DFT results

ferroelectric lithium niobate, under biaxial strain of +1% in the (112̄0) plane / PBEsol / minimum optical phonon frequency ω_min at the Γ point (imaginary modes negative) 144.9 cm⁻¹